Simulation summary

NEtMe2 adsorbed on α-cristobalite SiO2(101) with 4.9 single silanols per nm², molecularly adsorbed at 0.61 per nm² by r²SCAN+rVV10 => shortest hydrogen bond (O-H···N, from the surface's H to the acceptor) 1.52 Å, largest change in C-N bond length on adsorption 0.015 Å